Calculated properties

According to DFT-HSE06, BaSrCaMoO$_6$ [F$\bar{4}$3m] has a computed band gap of 3.4 eV.
At the DFT-r2SCAN level, Ce2NiAl4Ge2 [I4/mmm] shows a bulk modulus of 84 GPa.
At the r2SCAN+U level, LiNi$_2$O$_4$ [Imma] shows a density of 4.84 g/cm³ and an energy above competing phases of -8 meV/atom.
According to DFT-r2SCAN, the (11$\bar{2}$3) surface of Hf$_2$Mn$_3$Ni [R$\bar{3}$m] has a work function of 4.0 eV.